Hf-Sc-Ta-Ga compound HfSc₃Ta₄Ga₄ (space group I4mm) | WC | average DOS within approximately ±0.4 eV of the Fermi level: 0.767 states/eV per atom
SrCaMn4P4 (space group Cmmm) | HSE06 | average DOS within approximately ±0.4 eV of the Fermi level: 0.234 states/eV per atom | degree of spin polarisation around EF: -12.22 % | maximum atom-resolved spin moment: 4.402 μB